Simulation summary

hexagonal LaPdSn (P-6m2, hexagonal)
functional: r²SCAN+SOC
DOS within ~0.2 eV of E_F: 0.423 states/eV per atom
mean magnitude of the group velocity on the Fermi surface: 5.038 10⁵ m/s